We ran HSE06 on half-Heusler ScPtSb [F4̄3m] and found that its calculated VBM–CBM gap is 0.96 eV.
When Mg₇Hg₈ZnO₁₆ [C2/m] is calculated with r2SCANh, the calculated VBM–CBM gap is 2.97 eV.
When VAu₅ [C2/m] is calculated with r2SCAN, the bulk modulus B_0 is 145 GPa.
When the neutral point defect Va_N in η-Mn₃N₂ (N-rich chemical potentials) is calculated with r2SCAN, the formation energy is 1.62 eV.